First-principles data

Q: What does HISS give for an O vacancy with added 2 H near the interface of amorphous SiO2 on β-Ga2O3(-201) (1.0 Å into the β-Ga2O3 from interface 1) (remark: one site in one model; a metastable level in HSE06; the same calculation in HSE06 missed its lab check)?
A: The (+1/0) trap energy level above the β-Ga2O3 valence band (ET − EV) is 3.99 eV.

Q: What does HSE06 give for a vacant oxygen site near the boundary between amorphous Al2O3 and the (-201) face of β-phase Ga2O3 (depth in a-Al2O3 = 1.4 Å, relative to interface 1) (remark: one site in one model; a lower structure may be missing; this method missed its lab check)?
A: The (+2/0) trap energy level above the β-Ga2O3 valence band (ET − EV) is 3.83 eV.